- Rb2Ba22Si8O39 (P4/m), interstitial O: r2SCAN meta-GGA volume that one added O atom takes up -2.8 Å³, change of the cell's net moment with one O atom added 2 μB
- rhombohedral Ti₃Os₅Ge₂ (R-3m, #166), O at an interstitial site: r2SCAN meta-GGA volume that one added O atom takes up 10.0 Å³, change of the cell's net moment with one O atom added 0.00 μB